First-principles data

When Al₂Ba₃MoO₉ (P-3m1) is calculated with r2SCAN meta-GGA, the electron effective mass is 1.41 mₑ.

We ran GGA-PBEsol on AgBC₄N₃P (R3m) (remark: doubtful) and found that its electron effective mass is 3.24 mₑ.

We ran GGA-PBEsol on BrF₅MnRb₂ (I4mm) and found that its electron effective mass is 1.51 mₑ.

When Cd₃Se₅TeZn₃ (P3m1) is calculated with PBEsol+D3, the electron effective mass is 0.08 mₑ.

When Cs2AuCl (R3m) is calculated with SCAN+rVV10, the electron effective mass is 0.44 mₑ.

We ran HSE06 hybrid DFT on Mg4Hg2Se4TeS (Cm) and found that its electron effective mass is 0.15 mₑ.

We ran r2SCAN meta-GGA on Bi₂CsMg₂Rb (P4mm) and found that its electron effective mass is 0.10 mₑ.

We ran BEEF-vdW on LiMoNaO₄ (I-4) and found that its electron effective mass is 8.00 mₑ.

When Al₂GeMgN₄ (I-42m) is calculated with GGA-PBEsol, the electron effective mass is 0.32 mₑ.

We ran DFT-LDA on Cu₂GaO₄Sc (P-3m1) and found that its electron effective mass is 0.47 mₑ.

When Al₄AsSb₃ (Amm2) is calculated with MS-PBEl, the electron effective mass is 0.15 mₑ.

We ran r2SCAN meta-GGA on CaCdTe₄Zn₂ (R3m) and found that its electron effective mass is 0.13 mₑ.

We ran r2SCAN meta-GGA on AcLaS₄Tl₂ (P2/m) (remark: doubtful) and found that its electron effective mass is 0.97 mₑ.

When K₂PtS₂ (Immm) is calculated with GGA-PBEsol, the electron effective mass is 0.61 mₑ.

We ran GGA-PBEsol on AsAu₂S₄Sb (P1) and found that its electron effective mass is 0.38 mₑ.

We ran GGA-PBEsol on Cl₂Na₄O (I4/mmm) and found that its electron effective mass is 0.37 mₑ.

We ran r2SCAN meta-GGA on Cd₂Pb₄SSe₃Te₂ (Cm) and found that its electron effective mass is 0.22 mₑ.

We ran r2SCAN meta-GGA on Ag₂GaInO₄ (P-3m1) and found that its electron effective mass is 0.32 mₑ.

We ran SCAN+rVV10 on Br₆CdGe₂ (C2/m) and found that its electron effective mass is 0.49 mₑ.

We ran r2SCAN+D3(BJ) on Ga₂Te₅ (Cmc2₁) and found that its electron effective mass is 0.31 mₑ.

When MgO₃Si (C2/m) is calculated with r2SCAN meta-GGA, the electron effective mass is 0.44 mₑ.

When Cd₄P₂RbSb (R-3m) is calculated with HSE06 hybrid DFT (remark: doubtful: the gap is so narrow that the bands may be inverted), the electron effective mass is 0.07 mₑ.

When Cd₄HgSe₂Te₃ (R3m) is calculated with EV93, the electron effective mass is 0.07 mₑ.

When CdTe₃Zn₂ (P31m) is calculated with GGA-PBEsol, the electron effective mass is 0.08 mₑ.

When F₆K₂NaRh (Fm-3m) is calculated with DFT-LDA, the electron effective mass is 1.72 mₑ.

When In5P2As3 (R3m) is calculated with r2SCAN meta-GGA, the electron effective mass is 0.03 mₑ.

We ran r2SCAN meta-GGA on SSn₃Te₂ (Cm) (remark: doubtful) and found that its electron effective mass is 0.15 mₑ.

We ran r2SCAN-L on AgF₆PtRb (P312) (remark: doubtful) and found that its electron effective mass is 5.65 mₑ.

We ran r2SCAN meta-GGA on KO₆ScTi₂ (Imm2) (remark: doubtful) and found that its electron effective mass is 1.40 mₑ.

We ran GGA-PBEsol on AuGeNaSe₂ (P2/c) and found that its electron effective mass is 0.33 mₑ.

We ran r2SCAN meta-GGA on LuAlTa2O8 (Imm2) and found that its electron effective mass is 0.94 mₑ.

When FH₇MgSrZn₂ (Amm2) is calculated with mBEEF, the electron effective mass is 0.40 mₑ.